crystal	system	theory	remark	log10 of the uptake rate on Ru(0001) over that on SiO2 (150 °C)	log10 of the uptake rate on Ru(0001) over that on SiO2 (250 °C)
pair of bare Ru(0001) and, as its reference, amorphous SiO₂ with 4.1 OH/nm²	initial uptake of pentakis(dimethylamido)tantalum after the inhibitor (dimethylamino)trimethylsilane (100 Pa; a full layer wherever it stays), partial pressure of the precursor: 10 Pa	transition-state theory on r2SCAN+rVV10 (no better than guessing on published processes)	this method missed its lab check on sticking probabilities; first steps on ideal surfaces, not a film's selectivity; one patch of a glass that a learned potential made; the slab has a lower form; this approach missed its lab check on selectivity; uptake on Ru(0001) may be too high; uptake on SiO2 may be too high	30.7	24.6